{"compound": "cubic Zn₂CuY", "space_group": "Fm3̄m, cubic", "method": "WC", "remark": "doubtful: it includes the strain energy of another functional's geometry", "ΔH_mix relative to YZn (Pm3̄m) and CuZn (Pm3̄m) [meV atom⁻¹]": 0.377}